First-principles data

Q: What does r2SCAN+SOC give for electrons in Cd4TeSe3 in Pmm2?
A: The max. power factor/τ (T = 300 K) is 1.2 ×10¹⁰ W/(m K² s), the max. power factor/τ (T = 600 K) is 3.2 ×10¹⁰ W/(m K² s) and the max. power factor/τ (T = 900 K) is 5.9 ×10¹⁰ W/(m K² s).

Q: What does r2SCAN+rVV10 and r2SCAN give for Ag2CdSnS4 in Pc?
A: The max. longitudinal piezo coefficient e is 0.47 C/m², the maximum longitudinal piezoelectric coefficient d33* is 12.2 pC/N, the largest shear piezoelectric modulus d is 20.7 pC/N, the magnitude of the hydrostatic piezoelectric strain constant is 1.3 pC/N, the maximum g33 over all directions is 131 mV m/N and the highest electromechanical coupling constant K² (thickness mode) is 2.8 %.